AsNPbV in No. 156; rev-vdW-DF2; ΔE_f -0.2 eV per atom
O6PbSrTi2 in No. 99; r2SCAN; ΔE_f -3.0 eV per atom